Calculated properties

## bare Cu(111), reaction [I]* + Hf(NMe2)4 → NMe2* + [I]Hf(NMe2)3 (Hf(NMe2)4 = tetrakis(dimethylamido)hafnium) at a full inhibitor layer of iodoethane (bound by EtI → C2H5* + I*; 2.7 per nm²), less one molecule per cell,, 1.48 nm² cell
r2SCAN+rVV10 results
Hf–I distance between the reacting atoms in the transition state: 2.91 Å
Hf–N distance between the reacting atoms in the transition state: 3.60 Å
N–Cu distance between the reacting atoms in the transition state: 1.93 Å

## clean Ru(0001), reaction HfI4 → HfI3* + I* at a full inhibitor layer of aniline (bound by aniline → C6H6N* + ½ H2; 1.9 per nm²), less one molecule per cell,, in-plane cell area 1.57 nm²
r2SCAN+rVV10 results
remark: other bonds change too
Hf–I distance between the reacting atoms in the transition state: 3.29 Å
I–Ru distance between the reacting atoms in the transition state: 2.74 Å